r²SCAN+rVV10 gives As₂GdK₃S₈ (space group C2/c) a quadrupole coupling size (As) of 30.8 MHz and a highest NQR line (As) of 15.4 MHz.
r2SCAN gives Sr2PtAg (space group P4/mmm) a formation energy of -0.6 eV/atom.
r2SCAN gives Ir₅La₈Pd (space group I4̄) a resistivity times mean free path along worst axis of 31.1 ×10⁻¹⁶ Ω m².
r2SCAN gives Mg₃Pt₂RhY₃ (space group P6̄2m) a states at Fermi level with spin-orbit coupling of 0.60 per eV per atom and a cohesive energy with spin-orbit coupling of 4.54 eV/atom.
r²SCAN+rVV10 predicts that Br₂Cl₂NbORb (space group C2) has an electrons per atom (filled shells, Rb 4p) of 6.0, a band centre from the valence band top (filled shells, Rb 4p) of -9.03 eV, an electrons per atom (filled shells, Nb 4d) of 2.9, a band centre from the valence band top (filled shells, Nb 4d) of -3.20 eV, an electrons per atom (filled shells, O 2p) of 4.6 and a band centre from the valence band top (filled shells, O 2p) of -3.13 eV.
r²SCAN shifted to the HSE06 gap gives CdClO₁₅Rb₄V₅ (space group P4) an onset of direct absorption at 1 per μm of 3.63 eV, a calculated onset above band gap of 0.03 eV, an onset of direct absorption at 10 per μm of 4.04 eV, a direct absorption at 589 nm of 0.00 per μm and an efficiency of an ideal solar cell 0.5 μm thick by direct absorption of 0.7 %.
r²SCAN+rVV10 predicts that C₃H₈NO₅P (space group P2₁/c) has a distance to the next valence band of 0.00 eV.
r2SCAN predicts that AlCuGa₂Y (space group I4̄m2) has a shear modulus of 64.1 GPa, a Young's modulus of 157 GPa, a Poisson ratio of 0.23, a density of 6.03 g/cm³, a hydrostatic bulk modulus of 96.1 GPa and a universal anisotropy index of 0.04.
r2SCAN gives AuGa₂PdSr (space group P4/nmm) a volume of 21 Å³/atom.
r²SCAN+rVV10 gives NNiSe (space group P2₁/c) a plasma frequency of 2.12 eV, a rms Fermi velocity of 2.74 ×10⁵ m/s, a resistivity times mean free path of 41.0 ×10⁻¹⁶ Ω m², a lowest plasma frequency of 0.20 eV, a highest plasma frequency of 2.60 eV and a resistivity times mean free path along best axis of 27.5 ×10⁻¹⁶ Ω m².
r²SCAN + SOC gives Mg₃Mn₄O₇ (space group Immm) a magnetic anisotropy constant of 0.25 MJ/m³ and a magnetic anisotropy energy of 0.055 meV per magnetic atom.
r²SCAN+rVV10 gives HfMnSe₄ (space group P2/m) a mean Bader basin volume (Mn) of 10.5 Å³, a mean Bader basin volume (Hf) of 12.9 Å³ and a mean Bader basin volume (Se) of 29.0 Å³.